First-principles data

r2SCAN run on Bi14CrO24 (P1, No. 1) finished: energy separation between the two highest valence bands = 0.00 eV
r2SCAN run on Ba5Ga2Sn (I4/mcm, No. 140) finished: density of states at the Fermi level with spin-orbit coupling = 0.49 per eV per atom